Computed values

KSbOSe in Cc was studied in r²SCAN+rVV10, where its hole eff. mass (c direction) equals 0.49 mₑ, its m*_h,b equals 2.1 mₑ and its m_h* normal to the bc plane equals 3.8 mₑ.

Within r²SCAN, Ba9Ca3Mo4N16 in P21 is found to have a m*_h,b of 5.4 mₑ, a m* of holes at 8° from the a-axis of 10 mₑ and a hole effective mass m_h* at 8° from the (001) normal of 35 mₑ.

Rb4PdO2 in R-3m was studied in r²SCAN+rVV10, where its ab-plane hole mass equals 20 mₑ and its hole eff. mass (c direction) equals 12 mₑ.

Within r²SCAN+rVV10, C32H34Cl4O6W2 in P-1 is found to have a hole effective mass along a of 34 mₑ.

Li4ScUO6 in C2 was studied in r²SCAN+U, where its effective hole mass along a direction tilted 3° from the c axis equals 36 mₑ.

Be5Te3Se2 in I-4m2 was studied in r²SCAN, where its ab-plane hole mass equals 0.36 mₑ and its hole eff. mass (c direction) equals 0.74 mₑ.

Cs3Er2NpS6 in C2/m was studied in r²SCAN+rVV10, where its m*_h,b equals 3.8 mₑ and its hole effective mass along a equals 10 mₑ.

Fe2ScSnO6 in P1 was studied in r²SCAN+U, where its hole effective mass at 13° from the b axis equals 11 mₑ and its effective mass of holes in a direction inclined at 11° to [10−1] equals 21 mₑ.

Within r²SCAN+rVV10, C16H18BrNO2 in P21 is found to have a m*_h,b of 8.9 mₑ.

Within r²SCAN, LiCuMg2O4 in C2/c is found to have an effective hole mass along a direction tilted 9° from the normal to the b–c plane of 1.5 mₑ, a m*_h,b of 3.6 mₑ and an effective hole mass along a direction tilted 9° from the c axis of 27 mₑ.

Y11Nb3O24 in P1 was studied in r²SCAN, where its effective hole mass along a direction tilted 16° from the normal to the b–c plane equals 4.6 mₑ, its effective mass of holes in a direction inclined at 15° to [01−1] equals 14 mₑ and its effective mass of holes in a direction inclined at 15° to [111] equals 20 mₑ.

Within r²SCAN+U+rVV10, LiFeBr3 in Ama2 is found to have a hole effective mass along a of 2.8 mₑ, a m*_h,b of 8.2 mₑ and a hole eff. mass (c direction) of 27 mₑ.